Zr2HfC2 [#15] | r2SCAN meta-GGA | electrons per atom (filled shells, Hf 5d) 2.8 | electrons per atom (filled shells, Zr 4d) 2.8 | band centre from the Fermi level (filled shells, Zr 4d) -2.44 eV | electrons per atom (filled shells, C 2p) 3.3 | band centre from the Fermi level (filled shells, C 2p) -3.06 eV
Zr8C3N2 [#12] | r2SCAN meta-GGA | unscreened plasma energy of free electrons 2.83 eV | least unscreened plasma energy over polarisations 2.02 eV | lowest plasmon 16.78 eV | plasmonic quality −ε1/ε2 at 633 nm 0.05 | sunlight absorbed by an opaque piece 48 % | daylight through a 10 nm film 31 %